- reaction Ru(dmpd)2* → Ru(CH3C(CH2)CHC(CH2)CH2)(dmpd)* + H* on Ru(10-15) precovered with 1.2 dmpd per nm², 1.69 nm² cell, dmpd: 2,4-dimethylpentadienyl: harmonic transition-state theory on r2SCAN+rVV10//rev-vdW-DF2 (remark: the same calculation in rev-vdW-DF2 missed its lab check on clean surfaces' barriers; an adsorbed state may be short-lived; may be too fast, as any rise to the separated fragments isn't counted) log10 of the forward rate constant in s⁻¹ (200 °C) 11.0, log10 of the forward rate constant in s⁻¹ (300 °C) 11.3, log10 of the forward rate constant in s⁻¹ (400 °C) 11.5